Computed values

Within HSE06 on r2SCAN geometries, an O atom (bonded to 1 Ga and 2 Zn; 2.89 Å from the defect) at an O vacancy holding one H (charge -1; as H on metal; the missing O was bonded to 2 In and 1 Ga; nearest metals Ga at 1.7 Å, In at 1.9 Å, Ga at 3.3 Å, Zn at 3.6 Å and In at 3.7 Å) in low-density amorphous InGaZnO₄ (4.75 g/cm³) (remark: such values missed their lab check; a learned potential made the glass; it may ionize in a larger cell; metals trap two of the electrons, and in HSE06 such forms are almost never as stable as charge +1) is found to have a ¹⁷O C_Q of 5.09 MHz. An O atom (bonded to 2 In and 1 Ga; 3.01 Å from the defect) at an O vacancy (charge 0; the missing O was bonded to 2 In and 2 Zn; nearest metals Zn at 1.6 Å, Zn at 1.9 Å, In at 2.1 Å, In at 2.5 Å and Ga at 3.4 Å) in amorphous phase of In-Ga-Zn-O with 2:1:1 cation stoichiometry was studied in HSE06 on r2SCAN geometries (remark: such values missed their lab check; a learned potential made the glass), where its ¹⁷O C_Q equals 4.90 MHz.